r2SCAN gives a defect pair of an Al-for-Si substitution and a C-for-Si substitution (Al_Si–C_Si) in alpha-quartz SiO2 (charge -1, C1 symmetry, local vibrational mode: the 3rd highest of 5, in a phonon gap) a polar angle θ of the displacement relative to c (defect C) of 56 degrees.